DFT results

We ran r2SCAN+rVV10 on orthorhombic HfBaTeSe₂ (space group #62) and found that its magnetization M is 0.00 μB per atom.
We ran DFT (PBEsol) on tetragonal RhLi₄H₄ (space group #87) and found that its magnetization M is 0.00 μB per atom.
We ran rev-vdW-DF2 on monoclinic Ga₂InSe₃ (space group #12) and found that its magnetization M is 0.00 μB per atom.
We ran r2SCAN meta-GGA on ZrRhP (space group Pnma) and found that its magnetization M is 0.00 μB per atom.